* ordered CuIn$_{0.5}$Al$_{0.5}$Se$_{0.5}$S$_{1.5}$ (space group P1), Bi atom occupying a S lattice site (BiS): the study of a defect (r2SCAN, against HSE06's band edges) E$_{form}$ (mid-gap Fermi level, growth conditions favoring the defect) 2.04 eV, defect formation energy at mid-gap on the lowest-energy site under the most favorable growth conditions 2.04 eV
* FeNi$_4$Pt$_4$ (space group I4/mmm): r2SCAN meta-GGA largest site-resolved magnetic moment 3.34 μ_B, J$_s$ 0.81 T, absolute spin polarisation at the Fermi level 48 %, lowest energy among non-FM spin configurations, referenced to FM 40 meV per magnetic atom